Calculated properties

Within PBEsol on HSE06 geometries, Ag at a substitutional site in Ge (at the measured lattice, charge -2, spin 1/2, about Cs symmetry, nucleus: Ge with 4 Ge at 2.45 to 2.46 Å, 6.09 Å from the atom with the most spin, mean of 2 alike) (remark: probably depends on the cell's size; sensitive to the k-mesh) is found to have a net spin on the atom (in its Voronoi cell) of 0.031 electrons.
A Co substitutional on Si in 3C-SiC [F-43m] (3C polytype, charge -1, spin 2, about D2d symmetry, nucleus: C with 4 Si at 1.88 to 1.89 Å, 3.61 Å from the atom with the most spin, mean of 8 alike) was studied in r²SCAN on HSE06 geometries, where its net spin on the atom (in its Voronoi cell) equals 0.003 electrons.
Mg on B's site next to O on N's site in h-BN [P63/mmc] (at the measured lattice, charge +1, spin 1/2, about Cs symmetry, nucleus: N with 3 B at 1.44 to 1.45 Å, 2.43 Å from the atom with the most spin, mean of 2 alike, the lower in isotropic coupling's size of 2 such) was studied in r²SCAN on HSE06 geometries, where its net spin on the atom (in its Voronoi cell) equals 0.032 electrons.
Within r²SCAN on HSE06 geometries, a vanadium substitutional on Sn in cassiterite (SnO2) (charge 0, spin 1/2, about D2h symmetry, nucleus: Sn with 6 O at 2.05 to 2.10 Å, 3.69 Å from the atom with the most spin, mean of 4 alike) is found to have a net spin on the atom (in its Voronoi cell) of 0.000 electrons.